DFT results

Q: What does HSE06 give for Ag2HgGeS4 in I-42m?
A: The electronic permittivity is 6.59, the refractive index is 2.57, the birefringence is 0.042, the reflectance below the gap is 0.193 and the electronic polarisability is 28.8 Å³ per formula unit.

Q: What does HSE06 give for Ca1 O2 in C2/c?
A: The electronic permittivity is 3.02, the refractive index is 1.74, the birefringence is 0.165, the reflectance below the gap is 0.073 and the electronic polarisability is 3.55 Å³ per formula unit.
As measured, Ca1 O2 (tetragonal, I4/mmm) has a refractive index of 1.895 (at 589 nm).

Q: What does r2SCAN give for Bi2 Br1 O4 Pr1 in P4/mmm?
A: The electronic permittivity is 5.48, the ionic permittivity is 25.1, the refractive index is 2.34, the birefringence is 0.199, the reflectance below the gap is 0.161 and the electronic polarisability is 21.0 Å³ per formula unit.

Task: estimate the HSE06 result for Li1 O6 Sb1 Sr3 in R-3c.
Answer: electronic permittivity 3.30, refractive index 1.82, birefringence 0.021, reflectance below the gap 0.084 and electronic polarisability 16.0 Å³ per formula unit

Task: estimate the r²SCAN and r²SCAN+rVV10 result for Th3P4-type Th<sub>3</sub>As<sub>4</sub>.
Answer: electronic permittivity 19.9, ionic permittivity 13.4, refractive index 4.46, birefringence 0.000, reflectance below the gap 0.402 and electronic polarisability 36.0 Å³ per formula unit

Q: What does HSE06 give for Co1 F6 Hf1 in R-3?
A: The electronic permittivity is 2.13, the refractive index is 1.46, the birefringence is 0.004, the reflectance below the gap is 0.035 and the electronic polarisability is 7.75 Å³ per formula unit.

Q: What does HSE06 give for CaHPO4·2H2O in Cc?
A: The electronic permittivity is 2.41, the refractive index is 1.55, the birefringence is 0.013, the reflectance below the gap is 0.047 and the electronic polarisability is 9.07 Å³ per formula unit.
Experimentally, it has a refractive index of 1.557 (brushite, at 589 nm) and a size of the birefringence of 0.012 (brushite).

Q: What does HSE06 give for ilmenite-type CuVO<sub>3</sub> in R-3?
A: The electronic permittivity is 11.6, the refractive index is 3.40, the birefringence is 0.530, the reflectance below the gap is 0.298 and the electronic polarisability is 9.17 Å³ per formula unit.

Task: estimate the r2SCAN result for O9 Pb3 Ti1 Zr2 in Cm.
Answer: electronic permittivity 5.65, ionic permittivity 51.4, refractive index 2.38, birefringence 0.108, reflectance below the gap 0.166 and electronic polarisability 30.7 Å³ per formula unit

Task: estimate the r2SCAN result for defect chalcopyrite ZnAl<sub>2</sub>Se<sub>4</sub>.
Answer: electronic permittivity 5.64, ionic permittivity 2.68, refractive index 2.37, birefringence 0.004, reflectance below the gap 0.166 and electronic polarisability 24.5 Å³ per formula unit

Q: What does r2SCAN give for Ca7H12Cl2 in P-6?
A: The electronic permittivity is 3.93, the ionic permittivity is 6.29, the refractive index is 1.98, the birefringence is 0.025, the reflectance below the gap is 0.108 and the electronic polarisability is 32.3 Å³ per formula unit.

Q: What does r2SCAN give for Ca1 Ge2 N4 Sr1 in I-4?
A: The electronic permittivity is 5.25, the ionic permittivity is 9.38, the refractive index is 2.29, the birefringence is 0.091, the reflectance below the gap is 0.154 and the electronic polarisability is 15.4 Å³ per formula unit.

Q: What does HSE06 give for Ba1 Cu2 Ge1 S3 Se1 in P1?
A: The electronic permittivity is 5.56, the refractive index is 2.36, the birefringence is 0.168, the reflectance below the gap is 0.163 and the electronic polarisability is 27.4 Å³ per formula unit.

Q: What does HSE06 give for brownmillerite Ca<sub>2</sub>FeGaO<sub>5</sub>?
A: The electronic permittivity is 3.92, the refractive index is 1.98, the birefringence is 0.083, the reflectance below the gap is 0.108 and the electronic polarisability is 13.0 Å³ per formula unit.

Q: What does r2SCAN give for O3 Sc1 Y1 in Imma (remark: has imaginary modes)?
A: The electronic permittivity is 4.34, the refractive index is 2.08, the birefringence is 0.052, the reflectance below the gap is 0.124, the electronic polarisability is 7.87 Å³ per formula unit and the highest polar longitudinal frequency is 725 cm-1.

Q: What does r²SCAN+U and HSE06 give for Mn3 Nb6 O11 in P-3m1?
A: The electronic permittivity is 6.83, the ionic permittivity is 7.11, the refractive index is 2.61, the birefringence is 0.257, the reflectance below the gap is 0.200 and the electronic polarisability is 38.7 Å³ per formula unit.

Task: estimate the r²SCAN and HSE06 result for matlockite-type GdOCl.
Answer: electronic permittivity 3.97, ionic permittivity 11.5, refractive index 1.99, birefringence 0.060, reflectance below the gap 0.110 and electronic polarisability 6.22 Å³ per formula unit

Task: estimate the HSE06 result for Ba1 Ca1 O1 Sb2 Sr2 in I4mm.
Answer: electronic permittivity 7.28, refractive index 2.70, birefringence 0.061, reflectance below the gap 0.211 and electronic polarisability 34.8 Å³ per formula unit

Q: What does r²SCAN+U and HSE06 give for Cs2 Mn1 O4 in Pnma?
A: The electronic permittivity is 2.85, the ionic permittivity is 4.47, the refractive index is 1.69, the birefringence is 0.026, the reflectance below the gap is 0.065 and the electronic polarisability is 13.5 Å³ per formula unit.

Task: estimate the HSE06 result for Mg1 N2 Ti1 in I4<sub>1</sub>/amd.
Answer: electronic permittivity 9.47, refractive index 3.08, birefringence 0.154, reflectance below the gap 0.259 and electronic polarisability 6.83 Å³ per formula unit

Q: What does r2SCAN give for B1 Mg3 N3 in P6<sub>3</sub>/m?
A: The electronic permittivity is 4.76, the ionic permittivity is 7.22, the refractive index is 2.18, the birefringence is 0.241, the reflectance below the gap is 0.138 and the electronic polarisability is 9.37 Å³ per formula unit.

Task: estimate the HSE06 result for Mo1 O3 in Pc.
Answer: electronic permittivity 5.02, refractive index 2.24, birefringence 0.242, reflectance below the gap 0.147 and electronic polarisability 7.08 Å³ per formula unit
As measured, Mo1 O3 (Pnma) has an electronic permittivity of 5.7 and a refractive index of 2.3.

Q: What does HSE06 give for Cu1 O14 S2 Sm2 Te2 in P-1?
A: The electronic permittivity is 3.28, the refractive index is 1.81, the birefringence is 0.113, the reflectance below the gap is 0.083 and the electronic polarisability is 29.9 Å³ per formula unit.

Task: estimate the r²SCAN and HSE06 result for Cu2 F6 Mg1 in Pnnm.
Answer: electronic permittivity 2.21, ionic permittivity 3.45, refractive index 1.49, birefringence 0.062, reflectance below the gap 0.038 and electronic polarisability 7.33 Å³ per formula unit